Calculated properties

Ba2TiTaO6 (Fm-3m) by DFT (PBEsol) → mean density of states in a window of roughly ±0.2 eV centred on EF 0.215 states/eV per atom, G_Hill 106.8 GPa, isotropic Young's modulus in the Voigt–Reuss–Hill (VRH) scheme 267.9 GPa, elastic tensor component C11 333.2 GPa, elastic tensor component C12 105.3 GPa, elastic tensor component C44 102.3 GPa